Calculated properties

crystal, symmetry, method, remark, result
monoclinic GaIn2Sb3, "Cc, no. 9", SevenNet-l3i5+D3(BJ) (machine-learned potential), -, G_VRH 13.73 GPa; VRH-averaged elastic modulus E 37.12 GPa; Poisson's ratio (Voigt–Reuss–Hill average) 0.351; Vickers hardness (empirical model) 2.074 GPa; longitudinal wave speed cL in a polycrystal 3.262 km/s; vt (polycrystal) 1.561 km/s
rhombohedral Zn2HfPbO6, "R3, no. 146", optB86b-vdW, doubtful, harmonic average of the effective mass of holes over crystal directions 3.316 mₑ
rhombohedral CaLu2ZrCu4, "R-3m, no. 166", PW91, -, DOS near EF (about ±0.2 eV) 0.759 states/eV per atom
monoclinic Cd5S2Se3, "C2/m, no. 12", DFT (r2SCAN), -, a 13.14 Å; length of lattice vector b 3.962 Å; lattice constant c 9.713 Å; density 6.519 g cm⁻³; average nearest-neighbor distance ⟨dNN⟩ 2.747 Å; β angle of the conventional unit cell 119.6 °